DFT results

With r²SCAN with HSE06 band edges, we obtain for a Cu-on-Nb antisite in Cu6TaNbSe8 in F-43m (under the most favorable growth conditions for the defect) a midgap formation energy of 1.00 eV.

With r²SCAN+rVV10, we obtain for the dilute limit of Sr doping in HgTe in F-43m (remark: it replaces Hg) a dissolution energy at saturation of 1.37 eV and a volume change of 28.2 Å³ per solute atom.

Calculations on N on S's site in Ga5As3S3 in Pmm2 (site 2h at 0.5 0.34 0.27, in the growth that favours it most) with r²SCAN with HSE06 band edges (remark: further charges may be stable) yield a midgap formation energy of 1.84 eV.

With DFT-r2SCAN, we obtain for KLiYF5 (11-1) in P21/c (terminated by 2 F over K, from the bulk band edges) an electron affinity (EA) of -0.26 eV.

With r²SCAN with HSE06 band edges, we obtain for a vacancy on the Mg sublattice in inverse spinel Mg2SnO4 in Imma (4c site (0.25, 0.25, 0.25)) a zero-phonon line energy E_ZPL for capture of an electron by the defect with charge -1 of 1.77 eV, a relaxation energy for electron capture in charge state -1 of 1.13 eV, an average phonon energy for electron capture in charge state -1 of 58 meV, a lower limit on the Huang–Rhys factor for electron capture by a center of charge -1 of 19.6 and a classical NMP barrier (e⁻ capture, initial charge state -1) of 0.09 eV.

With r²SCAN with HSE06 band edges, we obtain for a Cr-for-Ga substitution in ordered Ga0.2Al0.8P in Imm2 a zero-phonon line energy E_ZPL for capture of an electron by the defect with charge +1 of 1.42 eV, a relaxation energy for electron capture in charge state +1 of 0.26 eV, an average phonon energy for electron capture in charge state +1 of 38 meV, a lower limit on the Huang–Rhys factor for electron capture by a center of charge +1 of 6.9, a classical NMP barrier (e⁻ capture, initial charge state +1) of 1.27 eV and a PL peak position for radiative electron capture by the +1 charge state of 1.16 eV.

With r²SCAN+rVV10 with HSE06 band edges, we obtain for a vacancy on the Hg sublattice in stannite Cu2HgSiTe4 in I-42m a (0/−1) thermodynamic transition level above the valence band edge of 0.02 eV, a (0/−1) thermodynamic transition level below the conduction band edge of 0.82 eV, a (−1/−2) thermodynamic transition level above the valence band edge of 0.10 eV and a (−1/−2) thermodynamic transition level below the conduction band edge of 0.75 eV.

Calculations on a Li-for-Zn substitution in defect chalcopyrite ZnAl2Te4 with r²SCAN+rVV10 with HSE06 band edges yield a (0/−1) thermodynamic transition level above the valence band edge of 0.09 eV and a (0/−1) thermodynamic transition level below the conduction band edge of 2.35 eV.

With r²SCAN+rVV10, we obtain for a randomly mixed alloy of HgxMg1−xTe (x = 0.486) in F-43m an enthalpy of formation of -0.60 eV atom⁻¹.

With DFT-r2SCAN, we obtain for Zr5Te4 (100) in I4/m (terminated by Te over Zr) a WF of 3.46 eV.

Calculations on a random alloy of SrRuAsO6 in P-31m with DFT-r2SCAN yield a mean first-shell distance R for Ru–O pairs of 1.94 Å and a mean first-shell distance R for As–O pairs of 1.84 Å.

With r²SCAN+rVV10 with HSE06 band edges, we obtain for a native Te interstitial in Sc2TeSe2 in Immm a zero-phonon transition energy for hole capture by the q = -1 defect of 1.17 eV, an E_rel (h⁺ capture at q = -1) of 0.44 eV, a ⟨ħω⟩ (h⁺ capture, initial q = -1) of 18 meV, a lower-bound estimate of the Huang–Rhys parameter S for hole trapping in charge state -1 of 23.8, a classical barrier for nonradiative hole capture in charge state -1 of 0.31 eV and a PL band maximum ħω_max for radiative capture of a VBM hole in charge state -1 of 0.73 eV.

Calculations on Cr6C2N (10-11) in P-31m (terminated by Cr over Cr and C) with DFT-r2SCAN yield an average surface stress (fxx + fyy)/2 (positive in tension) of 0.6 N/m.

With DFT-r2SCAN, we obtain for Y5Pt2Sb (001) in I4/mcm (terminated by Sb over 2 Y and, on the other side, terminated by 2 Y over YPt2) a mean E_surf of 0.86 J/m^2 and a mean tensile surface stress averaged over in-plane directions of -0.1 N/m.

Calculations on Hf on Al's site in alpha-Al2O3 in R-3c with DFT-r2SCAN (remark: some electrons of Hf_Al(-2) may be the host's own) yield a (−1/−2) thermodynamic transition level above the valence band edge of 7.19 eV.

Calculations on a randomly mixed alloy of TixZr1−xS2 (x = 0.103) in P-3m1 with DFT-HSE06 yield a calculated energy band gap of 1.54 eV.